Computed values

Q: What does HSE06 give for a (100)-oriented orthorhombic K<sub>2</sub>TiF<sub>5</sub> surface (Immm, no. 71) (thickness t = 8.0 Å)?
A: The E<sub>surf</sub> is 0.44 J/m2.

Q: What does HSE06 give for a (100)-oriented tetragonal Ag<sub>8</sub>Sb surface (I4/mmm, no. 139) (thickness t = 13.0 Å) (remark: doubtful: it includes the strain energy of another functional's geometry)?
A: The E<sub>surf</sub> is 0.85 J/m2.

Q: What does optB86b-vdW give for the (100) surface of WFe2Ni (I-4m2) (5.4 Å film) (remark: doubtful: it includes the strain energy of another functional's geometry)?
A: The E<sub>surf</sub> is 3.37 J/m2.

Q: What does r²SCAN give for the (11-20) surface of KPtF6 (R-3m) (3.8 Å film)?
A: The E<sub>surf</sub> is 0.13 J/m2.

Task: estimate the r²SCAN result for a (111)-oriented cubic Pu<sub>3</sub>Ga surface (Pm-3m, no. 221) (thickness t = 7.7 Å) (remark: not the ground state; doubtful: it includes the strain energy of another functional's geometry).
Answer: E<sub>surf</sub> 1.15 J/m2

Q: What does PBEsol give for a (11-20)-oriented hexagonal LaAuSi surface (P-6m2, no. 187) (thickness t = 6.5 Å)?
A: The E<sub>surf</sub> is 1.36 J/m2.

Q: What does PBEsol give for a (11-20)-oriented hexagonal Hf<sub>2</sub>S surface (P6<sub>3</sub>/mmc, no. 194) (thickness t = 10.0 Å)?
A: The E<sub>surf</sub> is 2.02 J/m2.

Q: What does PBEsol give for a (110)-oriented tetragonal CoCu<sub>3</sub>Al surface (I4mm, no. 107) (thickness t = 3.8 Å)?
A: The E<sub>surf</sub> is 1.69 J/m2.

Q: What does HSE06 give for the (110) surface of MnPd3Al4 (P4/mmm) (6.3 Å film) (remark: doubtful: it includes the strain energy of another functional's geometry)?
A: The E<sub>surf</sub> is 1.20 J/m2.

Q: What does PET-OMAD-S (machine-learned potential) give for a (110)-oriented tetragonal Y<sub>2</sub>ScZn surface (P4mm, no. 99) (thickness t = 4.8 Å)?
A: The E<sub>surf</sub> is 0.90 J/m2.

Task: estimate the HSE06 result for a (010)-oriented orthorhombic MoAs<sub>2</sub> surface (Cmc2<sub>1</sub>, no. 36) (thickness t = 11.7 Å) (remark: doubtful: it includes the strain energy of another functional's geometry).
Answer: E<sub>surf</sub> 1.17 J/m2

Q: What does PBEsol give for a (11-20)-oriented hexagonal Ta<sub>4</sub>ZnGaC<sub>2</sub> surface (P-6m2, no. 187) (thickness t = 6.2 Å)?
A: The E<sub>surf</sub> is 2.90 J/m2.

Q: What does HSE06 give for a (010)-oriented orthorhombic Mg<sub>4</sub>La<sub>2</sub>PtAg surface (Amm2, no. 38) (thickness t = 4.4 Å) (remark: doubtful: it includes the strain energy of another functional's geometry)?
A: The E<sub>surf</sub> is 0.90 J/m2.

Task: estimate the HISS result for a (101)-oriented tetragonal MoCuAl<sub>4</sub> surface (P4/mmm, no. 123) (thickness t = 6.7 Å) (remark: doubtful: it includes the strain energy of another functional's geometry).
Answer: E<sub>surf</sub> 0.95 J/m2

Task: estimate the PBEsol result for a (0001)-oriented hexagonal AmCl<sub>3</sub> surface (P6<sub>3</sub>/m, no. 176) (thickness t = 6.2 Å).
Answer: E<sub>surf</sub> 0.41 J/m2

Task: estimate the SG4 result for a (10-10)-oriented trigonal CdZn<sub>2</sub>S<sub>3</sub> surface (P31m, no. 157) (thickness t = 5.8 Å) (remark: doubtful: it includes the strain energy of another functional's geometry).
Answer: E<sub>surf</sub> 0.41 J/m2